{"formula": "AlSb (space group F-43m) doped with Be to 1.1×10²¹ cm⁻³ (6.25% substitution of Al)", "case": "periodic doping, neutral charge state, lattice vectors held at pristine r2SCAN+rVV10 values, SOC off", "xc": "HSE06 on r2SCAN geometries", "remark": "this method missed its lab check", "m*h,opt [m_0]": 0.431, "unscreened plasma frequency [eV]": 1.85}
{"formula": "zircon-type HfSiO4", "case": "phosphorus-phosphorus pair (P_Si–P_Si), charge -1, spin 1/2, about C1 symmetry, nucleus: Hf with 8 O at 2.11 to 2.34 Å, 3.78 Å from the atom with the most spin", "xc": "DD-PBE0 on HSE06 geometries", "remark": "this charge is never the stable one; the isotropic part lacks core polarization", "isotropic component of the ¹⁷⁷Hf hyperfine tensor [MHz]": 13.6, "dipolar ¹⁷⁷Hf hyperfine coupling constant T (A∥ = a_iso + 2T) [MHz]": 1.11}
{"formula": "hydroxylated monoclinic ZrO2(001), with 7.5 bridging OH per nm²", "case": "N atom (in C6H18HfN3; bonded to 2 C and Hf; one of 2 alike) of the adsorbed product of the step O-H* + Hf(NMe2)4 → O-Hf(NMe2)3* + HNMe2, coverage 0.93 per nm²", "xc": "r2SCAN ΔSCF on r2SCAN+rVV10 geometries", "remark": "its lab check passed, but had no case like this; the product may have lower forms", "N 1s BE (vs. E_vac of the adsorbate-free surface, one-point calibration to experiment) [eV]": 402.28}
{"formula": "GaN", "case": "arsenic-calcium pair (As_N–Ca_Ga), charge +2, spin 1/2, about C1 symmetry, nucleus: As with 1 N at 1.88 Å and 2 Ga at 2.36 to 2.38 Å, part of the defect and with the most spin", "xc": "DD-PBE0 on HSE06 geometries", "remark": "the isotropic part lacks core polarization", "Fermi contact hyperfine constant of ⁷⁵As [MHz]": 74.7, "⁷⁵As dipolar hyperfine coupling A_dip (A∥ = A_iso + 2A_dip) [MHz]": 173}